Computed values

Calculations on FeTaF6 (space group Fm-3m) (+2% uniaxial strain along [001], other dimensions held) with DFT-r2SCAN yield a mean nearest-neighbor separation of 1.971 Å, a shortest center-to-vertex distance in the Ta coordination polyhedron of 1.951 Å and a longest Ta bond length in the first coordination shell of 1.967 Å. Calculations on CaGeO3 perovskite (space group Pnma) (+1% uniaxial strain along [001], other dimensions held) with DFT-r2SCAN yield a mean nearest-neighbor separation of 1.989 Å, a shortest center-to-vertex distance in the O coordination polyhedron of 1.898 Å and a longest O bond length in the first coordination shell of 1.915 Å.